Simulation summary

crystal & case & functional & remark & percolation barrier for permeation through the glass, measured from the free gas [eV] & diffusion barrier (highest point on the lowest-barrier path through the glass, relative to the lowest-energy site) [eV] & zero-point vibrational energy correction to the permeation barrier height [eV] \\
\hline
non-crystalline GeSe2 & one HCl molecule, at one cell's bottleneck, in a ring of 10 Ge and 10 Se atoms, centred 2.49 Å from the nearest atom of the undisturbed glass, closest contact H to Se 2.03 Å & r2SCAN+rVV10 & not checked against measurements; a learned potential made the glass & 0.25 & 0.72 & 0.03 \\